Crystal  Symmetry  Case  Method  Calculated bandgap [eV]
Nb4GaC3  P63/mmc  -0.8% biaxial strain in the (0001) plane  PBEsol  0.00